We ran harmonic transition-state theory on RPBE//rev-vdW-DF2 on the decomposition of surface-bound BF2 to surface-bound BF and fluorine adatom on Mo(111) and found that its log10 of the rate constant of the forward reaction in s⁻¹ at 200 °C is 8.1, its log10 of the rate constant of the forward reaction in s⁻¹ at 300 °C is 8.9, its log10 of the rate constant of the forward reaction in s⁻¹ at 400 °C is 9.6 and its log10(k_rev/s⁻¹) at 300 °C, per site at unit coverages is 3.1. When the decomposition of surface-bound RuOF to surface-bound RuF and oxygen adatom on Ru(0001) is calculated with harmonic transition-state theory on r2SCAN+rVV10//rev-vdW-DF2 (remark: the same calculation in rev-vdW-DF2 missed its lab check on barriers), the log10 of the rate constant of the forward reaction in s⁻¹ at 200 °C is 10.0, the log10 of the rate constant of the forward reaction in s⁻¹ at 300 °C is 10.5, the log10 of the rate constant of the forward reaction in s⁻¹ at 400 °C is 10.8 and the log10(k_rev/s⁻¹) at 300 °C, per site at unit coverages is 2.8.